Simulation summary

Compound, Space group, Functional, Net magnetic moment [μB/atom]
Sc2Zr2Pt3Cu, Pn-3m, DFT (r2SCAN), 0.00
orthorhombic Ge2ON2, #36, r²SCAN+D4, 0.00